First-principles data

Q: What does r²SCAN give for S diffusion along the coincidence interface of Mo(001) with TiN(001) (8:9 surface unit cells, twist angle 45°, in-plane strain in TiN of -0.7% and -0.7%) (remark: this method missed its lab check; an idealized interface)?
A: The energy of the substitutional S above the most stable state of S there is 0.00 eV, the energy of the pair of substitutional S and a vacancy on Mo sites above the most stable state of S there is 0.18 eV and the energy of the S interstitial or interstitialcy above the most stable state of S there is 0.57 eV.